Calculated properties

r2SCAN+rVV10 gives Bi$_{2}$VTe$_{5}$ in C2/m a net magnetic moment μ of 0.00 μ_B/atom.

r2SCAN+U gives KCuMnF$_{6}$ in P4$_{2}$/mmc a maximum on-site magnetic moment of 3.26 μB, a J$_{s}$ of 0.28 T and an E(lowest non-FM order) − E(FM) of -90 meV per magnetic atom.

DFT (r2SCAN) predicts that antiperovskite FeCo$_{3}$N has an incompressibility of 236 GPa.

r2SCAN+rVV10 gives MgV$_{2}$Se$_{4}$ in C2/m a mass density of 5.18 g/cm³, an energy above the lowest-energy combination of other phases of 12 meV/atom and an atomisation energy per atom of 4.34 eV per atom.